Simulation summary

At the r2SCAN level, α-Na3AlF6 shows an elastic constant C44 of 34.2 GPa, an elastic constant C55 of 27.5 GPa, an elastic constant C66 of 35.2 GPa, an elastic constant C15 of -1.7 GPa, an elastic constant C25 of -6.7 GPa and an elastic constant C35 of 11.4 GPa.